Simulation summary

LaLuO3/Ba0.5Pb0.5ZrO3 on Ba0.5Pb0.5ZrO3(001) was studied in a dielectric-dependent hybrid + SOC (remark: this method failed a lab check: barrier for electrons), where its conduction band offset E_c(Ba0.5Pb0.5ZrO3) − E_c(LaLuO3) equals -2.105 eV. a tetragonal NbTe4(110)/monoclinic Nb2O5(001) stack was studied in r2SCAN+rVV10 with HSE06 band edges (remark: this method failed a lab check: a barrier's change between two metals on one substrate), where its electron Schottky barrier equals 0.30 eV and its hole Schottky barrier equals 3.81 eV. Within r2SCAN+rVV10 with HSE06 band edges, the calcium ferrite-type SrIn2O4(100)/hexagonal WSe2(0001) heterojunction is found to have a valence band offset E_v(SrIn2O4) − E_v(WSe2) of -1.60 eV and a conduction band offset E_c(SrIn2O4) − E_c(WSe2) of 0.47 eV. Within r2SCAN+rVV10, orthorhombic Cu3Sn(001)/rhombohedral AlF3(11-20) is found to have a minimum interfacial distance of 2.68 angstrom and a dipole-induced potential shift at the interface of -0.12 eV. Al0.3125Ga0.6875N/Al0.9375Ga0.0625N on GaN(0001) was studied in HSE06 + SOC (remark: this method failed a lab check: barrier for holes), where its valence band offset E_v(Al0.3125Ga0.6875N) − E_v(Al0.9375Ga0.0625N) equals 0.248 eV. orthorhombic ZrPtGe(100)/monoclinic ScTaO4(11-1) was studied in r2SCAN+rVV10 (remark: this method failed a lab check: work of separation), where its work of interfacial separation equals 2.21 J/m^2. Within r2SCAN+rVV10 with HSE06 band edges, the SiO2(100) (P41212)/rhombohedral KDyS2(10-14) heterojunction (remark: 4f levels left out) is found to have a valence band offset E_v(SiO2) − E_v(KDyS2) of -2.72 eV and a conduction band offset E_c(SiO2) − E_c(KDyS2) of 1.67 eV. the Ni(001)–Ta3N5(110) (pseudobrookite type) interface was studied in r2SCAN+rVV10, where its separation between the metal and substrate slabs equals 1.50 angstrom.